Calculated properties

| Crystal | Space group | Case | Method | Electron affinity [eV] |
|---|---|---|---|---|
| K4AgCl5 | I4 | (100) surface, 14.3 Å film | GGA-PBEsol | 2.0 |